First-principles data

compound, symmetry, theory, result
TaV2B6, P6/mmm, r²SCAN, Ta 5d PDOS at E_F (states/eV/Ta atom) 0.37; V 3d PDOS at E_F (states/eV/V atom) 1.40; B 2p PDOS at E_F (states/eV/B atom) 0.089
NiTi4Te8, C2/m, r2SCAN+rVV10, Ni 3d PDOS at E_F (states/eV/Ni atom) 0.67; Ti 3d PDOS at E_F (states/eV/Ti atom) 0.79; Te 5s PDOS at E_F (states/eV/Te atom) 0.009; Te 5p PDOS at E_F (states/eV/Te atom) 0.17